Simulation summary

Cl-terminated Si(100)-(2×1) (initially one Cl per dimer atom) with 6.8 Cl atoms per nm² replaced by F, recoil ejection of SiF from the surface, single 8.553 eV recoil event, entire SiF fragment knocked perpendicularly away from the surface, initially held by 3 Si–Si bonds with its Si atom 1.51 Å lower than the highest atom, lateral cell area 1.18 nm², 0 K by r2SCAN molecular dynamics → force on SiF at 8.97 fs (positive back toward the surface) 3.46 eV/Å, force on SiF at 18.76 fs (positive back toward the surface) 4.63 eV/Å, force on SiF at 30.52 fs (positive back toward the surface) 2.24 eV/Å, force on SiF at 45.05 fs (positive back toward the surface) 1.12 eV/Å, force on SiF at 60.56 fs (positive back toward the surface) 1.08 eV/Å, force on SiF at 79.95 fs (positive back toward the surface) 0.97 eV/Å